DFT results

interstitial H in amorphous Sn-Zn oxide (Sn:Zn = 2:1) | HSE06 (relaxed in HSE06) (remark: a learned potential made the glass; probably too shallow; leaves out levels buried in the valence band) | standard deviation over sites of the filled Kohn-Sham level of H (charge -1) 0.11 eV
interstitial H in a non-crystalline In-Si-Zn mixed oxide (In:Si:Zn = 3:1:2 by moles of metal) | DD-PBE0 (remark: a learned potential made the glass; leaves out levels buried in the valence band) | standard deviation over sites of the filled Kohn-Sham level of H (charge -1) 0.34 eV
interstitial H in non-crystalline In-Hf oxide of metal ratio In:Hf = 5:1 | hybrid DFT (HSE06) (remark: a learned potential made the glass; probably too shallow; leaves out levels buried in the valence band) | standard deviation over sites of the filled Kohn-Sham level of H (charge -1) 0.17 eV
interstitial H in a non-crystalline In-Ga-Sn mixed oxide (In:Ga:Sn = 4:1:1 by moles of metal) | DD-PBE0 (remark: a learned potential made the glass; leaves out levels buried in the valence band) | standard deviation over sites of the filled Kohn-Sham level of H (charge -1) 0.20 eV